Q: What does r²SCAN give for Al6PSb3As2 (Pm, #6)?
A: The mean atomic volume is 25.6 Å3/atom.

Q: What does LDA give for WMoN2 (P3m1)?
A: The density of states within about 0.4 eV of the Fermi energy is 0.398 states/eV per atom.

Task: estimate the LDA result for a substitutional molybdenum impurity at the niobium site in C15 Cr2Nb (1-in-8 replacement) (remark: doubtful).
Answer: density of states within about 0.4 eV of the Fermi energy 1.103 states/eV per atom

Task: estimate the GGA-PBE result for Rb2Cs2Se3S3 (Cm).
Answer: formation energy per atom -0.82 eV per atom